First-principles data

| Crystal | Case | Method | Remark | Shortest bond length Mo-Mo [Å] | Longest bond length Mo-Mo [Å] | Bond length Mo-C (to the adsorbate) [Å] |
|---|---|---|---|---|---|---|
| adsorbate-free Mo(110) | surface Mo atom (bonded to 10 Mo, and to C of the adsorbate; level with the adsorbate-free surface's top heavy atom; one of 5 alike) beside reacted GaMe3 (split into CH3Ga (on Mo) and 2 × CH3 (on Mo)), surface coverage 0.89 nm⁻² | r2SCAN+rVV10 | other products may be lower | 2.65 | 3.17 | 2.43 |